Simulation summary

clean Si(001)-2×1, reaction SiH2Cl2(g) → SiHCl2* + H* (dissociative adsorption; SiHCl2 goes to the Ge atom and H to the Si atom) at neighbouring atoms of two dimers in one row (bare Si and bare Ge), 2.36 nm² cell
functional: r2SCAN+rVV10
remark: the path was followed in a higher electronic state
product-state bond length of the newly formed Si–Ge bond: 2.36 angstrom
product-state bond length of the newly formed H–Si bond: 1.49 angstrom

Cl/Ge(111), reaction Si2H6(g) + Cl* → SiH3* + SiH3Cl(g) (exchange with a surface group; the two bonds swap partners) at a surface Ge atom, in-plane supercell area 1.25 nm²
functional: r2SCAN+rVV10
product-state bond length of the newly formed Si–Ge bond: 2.41 angstrom